{"formula": "SnK2Sb2Se6", "sg": "P-3, #147", "xc": "r2SCAN+SOC", "SOC-induced valence-band spin splitting [meV]": 0.00, "coefficient α of the SOC-induced valence-band spin splitting [eV Å]": 0.00, "conduction-band spin splitting [meV]": 0.00, "conduction band spin splitting parameter α_c [eV Å]": 0.00}
{"formula": "K5HCl4", "sg": "Immm, #71", "xc": "r2SCAN+SOC", "SOC-induced valence-band spin splitting [meV]": 0.00, "coefficient α of the SOC-induced valence-band spin splitting [eV Å]": 0.00, "conduction-band spin splitting [meV]": 0.00, "conduction band spin splitting parameter α_c [eV Å]": 0.00}
{"formula": "WPb3O6", "sg": "P21/c, #14", "xc": "r2SCAN+SOC", "SOC-induced valence-band spin splitting [meV]": 0.00, "coefficient α of the SOC-induced valence-band spin splitting [eV Å]": 0.00, "conduction-band spin splitting [meV]": 0.00, "conduction band spin splitting parameter α_c [eV Å]": 0.00}
{"formula": "BiCO3", "sg": "R-3m, #166", "xc": "r2SCAN+SOC", "SOC-induced valence-band spin splitting [meV]": 0.00, "coefficient α of the SOC-induced valence-band spin splitting [eV Å]": 0.00, "conduction-band spin splitting [meV]": 0.00, "conduction band spin splitting parameter α_c [eV Å]": 0.00}
{"formula": "AuAgRb2Br6", "sg": "I4/mmm, #139", "xc": "r2SCAN+SOC", "SOC-induced valence-band spin splitting [meV]": 0.00, "coefficient α of the SOC-induced valence-band spin splitting [eV Å]": 0.00, "conduction-band spin splitting [meV]": 0.00, "conduction band spin splitting parameter α_c [eV Å]": 0.00}
{"formula": "WZn2O4", "sg": "C2/c, #15", "xc": "r2SCAN+SOC", "SOC-induced valence-band spin splitting [meV]": 0.00, "coefficient α of the SOC-induced valence-band spin splitting [eV Å]": 0.00, "conduction-band spin splitting [meV]": 0.00, "conduction band spin splitting parameter α_c [eV Å]": 0.00}
{"formula": "cadmium oxyorthosilicate (Cd3SiO5)", "sg": "P4/nmm, #129", "xc": "r2SCAN+SOC", "SOC-induced valence-band spin splitting [meV]": 0.00, "coefficient α of the SOC-induced valence-band spin splitting [eV Å]": 0.00, "conduction-band spin splitting [meV]": 0.00, "conduction band spin splitting parameter α_c [eV Å]": 0.00}
{"formula": "Fe2Se3S", "sg": "Pm", "xc": "r2SCAN+SOC", "SOC-induced valence-band spin splitting [meV]": 3, "conduction-band spin splitting [meV]": 0.00, "conduction band spin splitting parameter α_c [eV Å]": 0.05}
{"formula": "GaRa2GeN", "sg": "P21/m, #11", "xc": "r2SCAN+SOC", "SOC-induced valence-band spin splitting [meV]": 0.00, "coefficient α of the SOC-induced valence-band spin splitting [eV Å]": 0.00, "conduction-band spin splitting [meV]": 0.00, "conduction band spin splitting parameter α_c [eV Å]": 0.00}
{"formula": "KZr2(PO4)3", "sg": "R-3c", "xc": "r2SCAN+SOC", "SOC-induced valence-band spin splitting [meV]": 0.00, "coefficient α of the SOC-induced valence-band spin splitting [eV Å]": 0.00, "conduction-band spin splitting [meV]": 0.00, "conduction band spin splitting parameter α_c [eV Å]": 0.00}
{"formula": "CuGeF5", "sg": "Immm, #71", "xc": "r2SCAN+SOC", "SOC-induced valence-band spin splitting [meV]": 0.00, "coefficient α of the SOC-induced valence-band spin splitting [eV Å]": 0.00, "conduction-band spin splitting [meV]": 0.00, "conduction band spin splitting parameter α_c [eV Å]": 0.00}
{"formula": "C10H16N4O5", "sg": "C2/c, #15", "xc": "r2SCAN+SOC", "SOC-induced valence-band spin splitting [meV]": 0.00, "coefficient α of the SOC-induced valence-band spin splitting [eV Å]": 0.00, "conduction-band spin splitting [meV]": 0.00, "conduction band spin splitting parameter α_c [eV Å]": 0.00}
{"formula": "Rb2Li2CaBr6", "sg": "C2/m", "xc": "r2SCAN+SOC", "SOC-induced valence-band spin splitting [meV]": 0.00, "coefficient α of the SOC-induced valence-band spin splitting [eV Å]": 0.00, "conduction-band spin splitting [meV]": 0.00, "conduction band spin splitting parameter α_c [eV Å]": 0.00}
{"formula": "Na4P2Se6", "sg": "Cmce", "xc": "r2SCAN+SOC", "SOC-induced valence-band spin splitting [meV]": 0.00, "coefficient α of the SOC-induced valence-band spin splitting [eV Å]": 0.00, "conduction-band spin splitting [meV]": 0.00, "conduction band spin splitting parameter α_c [eV Å]": 0.00}
{"formula": "SrCaGe4", "sg": "F-43m", "xc": "r2SCAN+SOC", "SOC-induced valence-band spin splitting [meV]": 34, "coefficient α of the SOC-induced valence-band spin splitting [eV Å]": 1.9, "conduction-band spin splitting [meV]": 7, "conduction band spin splitting parameter α_c [eV Å]": 0.59}
{"formula": "ammonium tetrafluorogallate (NH4GaF4)", "sg": "I4/mcm, #140", "xc": "r2SCAN+SOC", "SOC-induced valence-band spin splitting [meV]": 0.00, "coefficient α of the SOC-induced valence-band spin splitting [eV Å]": 0.00, "conduction-band spin splitting [meV]": 0.00, "conduction band spin splitting parameter α_c [eV Å]": 0.00}